Computed values

- Zr₂RuIn intermetallic (P4/mmm, tetragonal), at the lattice parameters of Zr₂FeIn: r2SCAN meta-GGA (remark: doubtful: it relaxed to a cell whose proportions differ from the given one's by over 8%) density of states within about 0.2 eV of the Fermi energy 0.924 states/eV per atom, Fermi-surface average of vF 2.829 10⁵ m/s
- V₆CuAu intermetallic (Pm-3, cubic): LDA+SOC (remark: doubtful) density of states within about 0.2 eV of the Fermi energy 1.772 states/eV per atom
- Hf5Zn (P-62m): r2SCAN+SOC density of states within about 0.2 eV of the Fermi energy 0.670 states/eV per atom
- InBPSb (R3m, rhombohedral): vdW-DF-cx density of states within about 0.2 eV of the Fermi energy 0.235 states/eV per atom
- YPt4Ag (F-43m): DFT (PBEsol) density of states within about 0.2 eV of the Fermi energy 0.723 states/eV per atom, Hill shear modulus 84.79 GPa, Hill Young's modulus EH 221.9 GPa, c11 281.9 GPa, c12 149.1 GPa, c44 99.84 GPa
- MgYPt2Al2 (P-3m1): r2SCAN+rVV10 density of states within about 0.2 eV of the Fermi energy 0.445 states/eV per atom
- TiCoNiAl intermetallic (F-43m, cubic): DFT (PBEsol) density of states within about 0.2 eV of the Fermi energy 0.902 states/eV per atom, Fermi-surface average of vF 2.712 10⁵ m/s, spin polarisation in the vicinity of the Fermi level -1.81 %, Hill shear modulus 70.70 GPa, Hill Young's modulus EH 188.7 GPa, c11 236.5 GPa
- Y₂ScZn₃ intermetallic (P4/mmm, tetragonal): WC density of states within about 0.2 eV of the Fermi energy 1.106 states/eV per atom
- ordered GaP₀.₂₅Sb₀.₇₅ (P3m1, trigonal): DFT (PBEsol) density of states within about 0.2 eV of the Fermi energy 0.055 states/eV per atom
- vanadium zinc tin carbide (V₄ZnSnC₂) (P-6m2, hexagonal): r2SCAN+SOC density of states within about 0.2 eV of the Fermi energy 0.660 states/eV per atom
- Nb₂IrPt₅ intermetallic (I4/mmm, tetragonal): DFT (PBEsol) density of states within about 0.2 eV of the Fermi energy 0.961 states/eV per atom
- CdCo2P2 (I4/mmm), +1.5% biaxial strain in the (100) plane, other dimensions held: r2SCAN meta-GGA density of states within about 0.2 eV of the Fermi energy 0.648 states/eV per atom, strain-induced change in total energy 6.803 meV atom⁻¹, mean in-plane normal stress in the tension-positive convention 5.135 GPa
- RuSi2Al6 (P-62m), on the lattice of RuGa2Al6: HSEsol (remark: doubtful) density of states within about 0.2 eV of the Fermi energy 0.314 states/eV per atom
- iron cobalt silicide (FeCoSi₂) (P4/mmm, tetragonal): BLYP density of states within about 0.2 eV of the Fermi energy 0.499 states/eV per atom, Fermi-surface average of vF 3.033 10⁵ m/s, spin polarisation in the vicinity of the Fermi level 58.59 %, largest atomic spin magnetic moment 0.573 μ_B
- La₂Y₂PSbBi₂ (P2/m, monoclinic), +2.4% (100) biaxial strain: MS-PBEl density of states within about 0.2 eV of the Fermi energy 0.147 states/eV per atom
- Sc2InTe (R3m), on the lattice of Sc2InSe: r2SCAN meta-GGA density of states within about 0.2 eV of the Fermi energy 0.666 states/eV per atom, direction-averaged Drude plasma frequency 2.885 eV, bare in-plane plasma frequency ωp,ab 2.978 eV, c-axis Drude plasma frequency 2.689 eV, orientation-averaged ρλ product 21.26 10⁻¹⁶ Ω m², basal-plane ρλ 18.63 10⁻¹⁶ Ω m²
- gold boride (AuB) (P-3m1, trigonal), at the lattice parameters of PtB: r2SCAN meta-GGA density of states within about 0.2 eV of the Fermi energy 0.429 states/eV per atom, Fermi-surface average of vF 6.811 10⁵ m/s
- TiV₃C₂N₂ (I4/mmm, tetragonal), at the lattice parameters of TiNb₃C₂N₂: r2SCAN+SOC density of states within about 0.2 eV of the Fermi energy 0.810 states/eV per atom
- WNi3 (P63/mmc), on the lattice of WIr3: r2SCAN meta-GGA (remark: doubtful) density of states within about 0.2 eV of the Fermi energy 0.843 states/eV per atom
- RuAl3 (Pm-3n): HSE12s density of states within about 0.2 eV of the Fermi energy 0.321 states/eV per atom
- W₂Rh₂CuAl₃ intermetallic (P4mm, tetragonal): DFT-LDA density of states within about 0.2 eV of the Fermi energy 0.507 states/eV per atom
- La₂Cu intermetallic (P-3m1, trigonal): HSE06 hybrid DFT density of states within about 0.2 eV of the Fermi energy 0.693 states/eV per atom, Hill shear modulus 9.74 GPa, Hill Young's modulus EH 26.49 GPa, c11 47.55 GPa, c12 22.93 GPa, c13 20.39 GPa
- NbAgRu intermetallic (P6₃/mmc, hexagonal), at the lattice parameters of NbCuAg: DFT (PBEsol) density of states within about 0.2 eV of the Fermi energy 1.155 states/eV per atom
- PdIn₂ intermetallic (Fm-3m, cubic): HISS density of states within about 0.2 eV of the Fermi energy 0.312 states/eV per atom, Fermi-surface average of vF 14.24 10⁵ m/s, Hill shear modulus 27.54 GPa, Hill Young's modulus EH 75.01 GPa, c11 125.2 GPa, c12 73.29 GPa